Formula, Space group, Case, Functional, Remark, Result
CsLiCdF6, P-31c, -, mTASK, -, mean density of states in a window of roughly ±0.4 eV centred on E_F 0.609 states/eV per atom
Al2CuCoIr2Ti2, "P-4m2, No. 115", up-up-down magnetic order, HSE06, -, mean density of states in a window of roughly ±0.4 eV centred on E_F 0.404 states/eV per atom; spin polarization near E_F 9.27 %; max. atomic spin moment m_s 1.726 μ_B
C10H4Bi2S2, "P21/c, No. 14", ε_biax = +1% in the (001) plane, PBEsol+D3(BJ), -, mean density of states in a window of roughly ±0.4 eV centred on E_F 0.100 states/eV per atom
bixbyite nickel sesquioxide, -, -, LAK, -, mean density of states in a window of roughly ±0.4 eV centred on E_F 0.299 states/eV per atom; spin polarization near E_F 98.77 %; max. atomic spin moment m_s 1.009 μ_B
Al8NiTa2Ti, "Pmm2, No. 25", -, r2SCAN, -, mean density of states in a window of roughly ±0.4 eV centred on E_F 0.450 states/eV per atom
ZnCu2GeSTe3, "Amm2, No. 38", -, optPBE-vdW, -, mean density of states in a window of roughly ±0.4 eV centred on E_F 0.362 states/eV per atom
W2Nb2CN2, "C2, No. 5", "chemically ordered, Imm2", optB88-vdW, -, mean density of states in a window of roughly ±0.4 eV centred on E_F 0.391 states/eV per atom
MgO10, "P4/mmm, No. 123", -, rev-vdW-DF2, -, mean density of states in a window of roughly ±0.4 eV centred on E_F 0.803 states/eV per atom
VCo3, P63/mmc, -2% biaxial strain in the (10-10) plane, HSE06, -, mean density of states in a window of roughly ±0.4 eV centred on E_F 0.328 states/eV per atom; strain energy E_s 16.48 meV atom⁻¹; avg. in-plane stress (+ = tension) -13.13 GPa
Ga3PAs2, "C2/m, No. 12", C2/m atomic arrangement with 56% mixed pairs, HISS, -, mean density of states in a window of roughly ±0.4 eV centred on E_F 0.381 states/eV per atom
In2GaSb3, C2/m, -, r2SCAN, doubtful: it relaxed to a cell whose proportions differ from the given one's by over 8%, mean density of states in a window of roughly ±0.4 eV centred on E_F 0.344 states/eV per atom
Ni7LaO12, "Im-3, No. 204", at 9 GPa, BEEF-vdW, -, mean density of states in a window of roughly ±0.4 eV centred on E_F 0.571 states/eV per atom; spin polarization near E_F -24.22 %; max. atomic spin moment m_s 0.540 μ_B
Cr2IrPO8, "Cmmm, No. 65", -, MVS, doubtful, mean density of states in a window of roughly ±0.4 eV centred on E_F 0.231 states/eV per atom; spin polarization near E_F 93.03 %; max. atomic spin moment m_s 2.630 μ_B
Zr4Ti4ZnAg3, I4mm, -, r2SCAN+SOC, -, mean density of states in a window of roughly ±0.4 eV centred on E_F 0.821 states/eV per atom
TcMnF6, "Fm-3m, No. 225", opposite spins on successive (111) layers, TASK, "doubtful: a missing or small moment may come from starting with too little spin, or none", mean density of states in a window of roughly ±0.4 eV centred on E_F 1.041 states/eV per atom
CoPd6Si7, "P4/mmm, No. 123", at the lattice parameters of Ni6CoSi7, r2SCAN, -, mean density of states in a window of roughly ±0.4 eV centred on E_F 0.261 states/eV per atom